First-principles data

Crystal  Symmetry  Case  Method  Remark  Result
PdTe2  P-3m1, trigonal  -  optB88-vdW  -  electronic density of states near the Fermi level (within about 0.2 eV) 0.481 states/eV per atom
Ag  -  (10-10) film, about 10 Å thick, with Pd for the outermost Ag  GGA-PBEsol  -  electronic density of states near the Fermi level (within about 0.2 eV) 0.334 states/eV per atom
Ag2NiSn  P4/nmm  (100) surface, 6.3 Å film  GGA-PBE  doubtful  electronic density of states near the Fermi level (within about 0.2 eV) 0.507 states/eV per atom
NiAs-type MoN  -  -  GGA-PBE  -  electronic density of states near the Fermi level (within about 0.2 eV) 0.787 states/eV per atom; avg. Fermi velocity vF 3.721 10⁵ m/s
CuAlSe2  Amm2  sheet, 2 layers  GGA-PBE  -  electronic density of states near the Fermi level (within about 0.2 eV) 0.199 states/eV per atom
In  -  (0001) film, roughly 14 Å in thickness, outermost In sites occupied by Bi  GGA-PBEsol  -  electronic density of states near the Fermi level (within about 0.2 eV) 0.611 states/eV per atom
pyrite-type PdAs2(001) slab  -  9.0 Å thick layer  r²SCAN  -  electronic density of states near the Fermi level (within about 0.2 eV) 0.473 states/eV per atom
D03 Fe3Ga  Fm-3m  (110) surface, 6.0 Å film  GGA-PBEsol  -  electronic density of states near the Fermi level (within about 0.2 eV) 0.929 states/eV per atom; spin polarization near EF -46.23 %; largest local spin magnetic moment μ_spin 2.419 Bohr magnetons
LiNiSSe(11-20) slab  P3m1, trigonal  3.5 Å thick layer  PBE+rVV10L  -  electronic density of states near the Fermi level (within about 0.2 eV) 0.620 states/eV per atom
hcp Ir  P63/mmc  (10-10) surface, 7.1 Å film  vdW-DF-C09  -  electronic density of states near the Fermi level (within about 0.2 eV) 1.324 states/eV per atom
VTaO4(010) slab  Cmmm, orthorhombic  13.3 Å thick layer  GGA-PBEsol  -  electronic density of states near the Fermi level (within about 0.2 eV) 0.529 states/eV per atom; spin polarization near EF 93.41 %; largest local spin magnetic moment μ_spin 1.345 Bohr magnetons
TiMoN  I41md  (110) surface, 4.4 Å film  GGA-PBEsol  -  electronic density of states near the Fermi level (within about 0.2 eV) 1.017 states/eV per atom